Compound; Symmetry; System; Theory; ⁶⁹Ga quadrupole coupling constant [MHz]; Voronoi atomic spin population ρ [electrons]
wurtzite GaN; P63mc; Mg on Ga's site next to Mn on Ga's site, charge +1, spin 1, about Cs symmetry, nucleus: Ga with 4 N at 1.92 to 2.03 Å, 3.2 Å from the atom with the most spin, mean of 2 alike; r2SCAN on HSE06 geometries; 23.9; 0.009